Simulation summary

Formula & Space group & System & Theory & Remark & Result \\
\hline
tetragonal O$_3$SrTi & I4/mcm & chromium substitutional on titanium (Cr$_\text{Ti}$), charge -1, spin 3/2, about C1 symmetry, nucleus: O with 1 Ti at 1.87 Å, 1 Cr at 1.98 Å and 3 Sr at 2.67 to 2.76 Å, 1.98 Å from the atom with the most spin, mean of 3 alike & DD-PBE0 on HSE06 geometries & some of the distortion may be the host's own; its structure isn't quite that of the measured centre & ¹⁷O Fermi contact term 2.95 MHz; ¹⁷O anisotropic hfi parameter (A∥ − a)/2 0.74 MHz; oxygen-17 quadrupole coupling constant (QCC) -1.77 MHz; integrated spin magnetization in the atom's Voronoi volume 0.020 electrons \\
bixbyite In$_2$O$_3$ & - & hafnium substitutional on indium next to a magnesium substitutional on indium (Hf$_\text{In}$–Mg$_\text{In}$), charge +1, spin 1/2, on the In site with 6 O at a mean 2.18 Å and the In site with 6 O at a mean 2.19 Å, about C1 symmetry, nucleus: O with 1 Mg at 2.18 Å and 2 In at 2.19 to 2.29 Å, with the most spin & r²SCAN on HSE06 geometries & in a test radical the isotropic part was over 25% off the all-electron value & ¹⁷O Fermi contact term -80.0 MHz; ¹⁷O anisotropic hfi parameter (A∥ − a)/2 -100 MHz \\
alpha-quartz O$_2$Si & - & sulfur substitutional on oxygen next to a sulfur substitutional on oxygen (S$_\text{O}$–S$_\text{O}$), charge +1, spin 1/2, about C2 symmetry, nucleus: O with 2 Si at 1.61 to 1.62 Å, 3.38 Å from the atom with the most spin, mean of 2 alike & HSE06 & - & ¹⁷O Fermi contact term -2.70 MHz; ¹⁷O anisotropic hfi parameter (A∥ − a)/2 -0.74 MHz; oxygen-17 quadrupole coupling constant (QCC) -5.37 MHz; EFG asymmetry parameter η 0.26; integrated spin magnetization in the atom's Voronoi volume 0.007 electrons; p-projected spin magnetization within the atom's PAW sphere 0.003 electrons \\
beta-Ga$_2$O$_3$ & C2/m & aluminum substitutional on gallium next to an iron substitutional on gallium (Al$_\text{Ga}$–Fe$_\text{Ga}$), charge 0, spin 5/2, on the Ga site with 6 O at a mean 2.00 Å and the Ga site with 6 O at a mean 2.00 Å, about C1 symmetry, nucleus: O with 1 Ga at 1.84 Å, 1 Al at 1.89 Å and 1 Fe at 1.96 Å, 1.96 Å from the atom with the most spin & PBEsol on HSE06 geometries & - & ¹⁷O Fermi contact term -12.6 MHz; ¹⁷O anisotropic hfi parameter (A∥ − a)/2 -2.18 MHz; oxygen-17 quadrupole coupling constant (QCC) 3.45 MHz; integrated spin magnetization in the atom's Voronoi volume 0.182 electrons \\
monoclinic ZrO2 & P21/c & C on O's site next to Ti on Zr's site, charge +1, spin 1/2, on the O site with 3 Zr at a mean 2.09 Å, about C1 symmetry, nucleus: O with 1 C at 1.37 Å, 1 Ti at 2.06 Å and 2 Zr at 2.38 to 2.61 Å, 1.37 Å from the atom with the most spin & PBEsol on HSE06 geometries & this charge is never the stable one & ¹⁷O Fermi contact term -7.03 MHz; ¹⁷O anisotropic hfi parameter (A∥ − a)/2 -19.0 MHz; oxygen-17 quadrupole coupling constant (QCC) -6.07 MHz; integrated spin magnetization in the atom's Voronoi volume 0.120 electrons \\
HfO$_4$Zr & Pc & carbon substitutional on oxygen next to an yttrium substitutional on hafnium (C$_\text{O}$–Y$_\text{Hf}$), polar orthorhombic phase, Hf and Zr in alternate (001) planes, charge 0, spin 1/2, on the O site with 2 Hf and 2 Zr at a mean 2.19 Å, about C1 symmetry, nucleus: O with 2 Zr at 1.99 to 2.15 Å and 1 Y at 2.25 Å, 2.62 Å from the atom with the most spin & PBEsol on HSE06 geometries & this charge is never the stable one & ¹⁷O Fermi contact term -14.0 MHz; ¹⁷O anisotropic hfi parameter (A∥ − a)/2 -5.58 MHz; integrated spin magnetization in the atom's Voronoi volume 0.040 electrons \\
alpha-Al$_2$O$_3$ & R$\bar{3}$c & calcium substitutional on aluminum next to a germanium substitutional on aluminum (Ca$_\text{Al}$–Ge$_\text{Al}$), charge +2, spin 1, about C1 symmetry, nucleus: O with 4 Al at 1.87 to 2.19 Å and 1 O at 2.14 Å, with the most spin & PBEsol on HSE06 geometries & - & ¹⁷O Fermi contact term -16.5 MHz; ¹⁷O anisotropic hfi parameter (A∥ − a)/2 -33.5 MHz; oxygen-17 quadrupole coupling constant (QCC) -6.50 MHz; integrated spin magnetization in the atom's Voronoi volume 0.417 electrons \\
HfO$_4$Si & I4$_1$/amd & fluorine substitutional on oxygen next to silicon on the hafnium site (F$_\text{O}$–Si$_\text{Hf}$), charge 0, spin 1/2, about C1 symmetry, nucleus: O with 1 Si at 1.61 Å and 1 Hf at 2.04 Å, 2.49 Å from the atom with the most spin & DD-PBE0 on HSE06 geometries & - & ¹⁷O Fermi contact term -27.6 MHz; ¹⁷O anisotropic hfi parameter (A∥ − a)/2 -5.89 MHz; oxygen-17 quadrupole coupling constant (QCC) -3.29 MHz; integrated spin magnetization in the atom's Voronoi volume 0.042 electrons \\
monoclinic HfO$_2$ & P2$_1$/c & barium substitutional on hafnium (Ba$_\text{Hf}$), charge -1, spin 1/2, about C1 symmetry, nucleus: O with 2 Hf at 2.00 to 2.06 Å, 1 O at 2.04 Å and 1 Ba at 2.45 Å, 2.04 Å from the atom with the most spin & HSE06 & this charge is never the stable one & ¹⁷O Fermi contact term -65.6 MHz; ¹⁷O anisotropic hfi parameter (A∥ − a)/2 -73.2 MHz; oxygen-17 quadrupole coupling constant (QCC) -6.46 MHz; EFG asymmetry parameter η 0.36; integrated spin magnetization in the atom's Voronoi volume 0.432 electrons; l = 0 projected spin population in the atom's PAW sphere 0.011 electrons \\
GaP & - & oxygen substitutional on phosphorus next to a hydrogen interstitial (O$_\text{P}$–H$_\text{i}$), charge +1, spin 1/2, about Cs symmetry, nucleus: O with 1 H at 0.99 Å and 2 Ga at 2.03 to 2.04 Å, part of the defect, 3.17 Å from the atom with the most spin & DD-PBE0 on HSE06 geometries & this charge is never the stable one & ¹⁷O Fermi contact term -122 MHz; ¹⁷O anisotropic hfi parameter (A∥ − a)/2 -10.5 MHz; oxygen-17 quadrupole coupling constant (QCC) 5.74 MHz; integrated spin magnetization in the atom's Voronoi volume 0.069 electrons \\
α-quartz GeO$_2$ & P3$_1$21 & nitrogen substitutional on oxygen next to an yttrium substitutional on germanium (N$_\text{O}$–Y$_\text{Ge}$), charge 0, spin 1, about C1 symmetry, nucleus: O with 2 Ge at 1.73 to 1.74 Å, 2.78 Å from the atom with the most spin & PBEsol on HSE06 geometries & - & ¹⁷O Fermi contact term -3.95 MHz; ¹⁷O anisotropic hfi parameter (A∥ − a)/2 -1.57 MHz; oxygen-17 quadrupole coupling constant (QCC) -7.41 MHz; integrated spin magnetization in the atom's Voronoi volume 0.021 electrons \\
C-type O$_3$Y$_2$ & - & calcium substitutional on yttrium next to a germanium substitutional on yttrium (Ca$_\text{Y}$–Ge$_\text{Y}$), charge +2, spin 1, on the Y site with 6 O at a mean 2.28 Å and the Y site with 6 O at a mean 2.28 Å, about C1 symmetry, nucleus: O with 4 Y at 2.21 to 2.37 Å, 6.49 Å from the atom with the most spin & r²SCAN on HSE06 geometries & in a test radical the isotropic part was over 25% off the all-electron value & ¹⁷O Fermi contact term -11.1 MHz; ¹⁷O anisotropic hfi parameter (A∥ − a)/2 -9.96 MHz \\